First-principles data

At the r2SCAN+rVV10 level, the reaction O-[C4H12NSi]* + WF6 → O-WF5* + [C4H12NSi]F at a full inhibitor layer of bis(dimethylamino)dimethylsilane (bound by SiMe2(NMe2)2 + H* → SiC4H12N* + C2H7N; 2.1 per nm²) on amorphous SiO₂ with 4.1 OH/nm² (in-plane cell area 1.45 nm²) (remark: one patch of a glass that a learned potential made; the slab has a lower form) shows a transition-state Bader charge of the reacting O atom of -1.50 e, a transition-state Bader charge of the reacting Si atom of 3.03 e, a transition-state Bader charge of the reacting W atom of 3.43 e and a transition-state Bader charge of the reacting F atom of -0.72 e.